| compound | case | theory | remark | quadrupole coupling C_Q of ¹¹⁵In [MHz] |
|---|---|---|---|---|
| amorphous indium-gallium oxide (2:1 In:Ga) | In atom (bonded to 5 O; to 6 O without the defect; 2.87 Å from the defect) at an O vacancy with one H 4.1 Å away (charge -1; as H on metal; the missing O was bonded to 1 In and 2 Ga; the metals nearest to the vacant site are In at 1.6 Å, In at 1.6 Å, In at 2.9 Å, In at 3.2 Å and Ga at 3.5 Å) | HSE06 on r²SCAN geometries | such values missed their lab check, which had only other elements; a learned potential made the glass; metals trap two of the electrons, and in HSE06 such forms are almost never as stable as charge +1 | 309 |
| amorphous indium-gallium oxide (3:1 In:Ga) | In atom (bonded to 5 O; 3.54 Å from the defect) at interstitial H (charge -1; as a hydroxyl; nearest metals Ga at 2.4 Å, In at 2.4 Å, In at 2.5 Å, In at 2.7 Å and In at 3.5 Å) | LAK on r²SCAN geometries | such values missed their lab check, which had only other elements; a learned potential made the glass; metals trap two of the electrons, and in HSE06 such forms are almost never as stable as charge +1; includes a lasting rearrangement of the glass | -195 |
| amorphous indium-zinc oxide (2:1 In:Zn) | In atom (bonded to 5 O; 2.67 Å from the defect) at an O vacancy (charge 0; the missing O was bonded to 3 In and 1 Zn; nearest metals In at 1.7 Å, In at 2.2 Å, Zn at 2.3 Å, In at 2.7 Å and Zn at 3.4 Å) | HSE06 on r²SCAN geometries | such values missed their lab check, which had only other elements; a learned potential made the glass; it may ionize in a larger cell | 221 |